Computed values

* ordered GeS₀.₅Te₀.₅(010) surface in Cm, 8.1 Å film: HSE06@PBE electron affinity 3.80 eV
* ordered Ge₀.₂₅Si₀.₇₅(010) surface in P2₁/m, 3.9 Å film, hydrogen-capped: HSE electron affinity 2.42 eV
* ordered Cd₀.₅Zn₀.₅Te(112̄0) surface in P3m1, 6.6 Å film: HSE06@PBE electron affinity 3.27 eV
* NaNCO in R3m, (11-20) surface, 6.9 Å film: HSE06@PBE electron affinity 1.25 eV
* β-HgS in F-43m, (110) surface, 4.2 Å film: PBEsol+D3(BJ) electron affinity 4.03 eV
* B3As2Sb in Imm2, (100) surface, 3.5 Å film: GGA-PBE electron affinity 3.99 eV
* In₃PAs₂(112̄0) surface in P3m1, 4.2 Å film: r²SCAN electron affinity 3.52 eV
* epsilon-gallium telluride, atomically thin sheet, 2 layers: HSE06@PBE electron affinity 3.62 eV